Simulation summary

We ran GGA-PBEsol on SiWO5 (space group Pm) and found that its enthalpy of formation is -2.23 eV/atom.
We ran GGA-PBE on Ba2FeNbO6 (space group Amm2) and found that its enthalpy of formation is -2.50 eV/atom.
We ran PBE+U on LiMnZrF7 (space group Cmcm, #63) and found that its enthalpy of formation is -3.48 eV/atom.
When RuRhCo2 (space group P3m1) is calculated with vdW-DF-cx (remark: doubtful: it includes the strain energy of another functional's geometry), the enthalpy of formation is 0.09 eV/atom.
When In2GaP3 (space group Imm2) is calculated with vdW-DF2, the enthalpy of formation is -0.27 eV/atom.
We ran GGA-PBEsol on B3AlN3As (space group P3m1, #156) and found that its enthalpy of formation is -0.81 eV/atom.
We ran LDA on Pb2CaI6 (space group P3m1, #156) and found that its enthalpy of formation is -1.40 eV/atom.
When HgZn3S3Te (space group Cm, #8) is calculated with r²SCAN, the enthalpy of formation is -0.63 eV/atom.
We ran GGA-PBEsol on SrCaHfSnO6 (space group I-4, #82) and found that its enthalpy of formation is -2.92 eV/atom.
We ran GGA-PBEsol on YAlO3 (space group R32, #155) and found that its enthalpy of formation is -3.24 eV/atom. In experiments on YAlO3 (perovskite, Pnma), the formation enthalpy is -1813.4 kJ/mol (298 K).
We ran SCAN on Hf3TaFe8 (space group P3m1, #156) (remark: doubtful: it includes the strain energy of another functional's geometry) and found that its enthalpy of formation is -0.24 eV/atom.
When GdAu9Si2 (space group I4_1/amd, #141) is calculated with PBE+U, the enthalpy of formation is -0.17 eV/atom.
We ran GGA-PBE on WCu5 (space group R-3c, #167) and found that its enthalpy of formation is 0.34 eV/atom.
When Sc3AlN4 (space group Imm2, #44) is calculated with GGA-PBEsol, the enthalpy of formation is -1.75 eV/atom.
We ran LDA on Ga2PSb (space group Cm, #8) and found that its enthalpy of formation is 0.01 eV/atom.
We ran MACE-MPA-0 (machine-learned potential) on Ba2Ti2Se3Te3 (space group P-6m2, #187) and found that its enthalpy of formation is -1.29 eV/atom.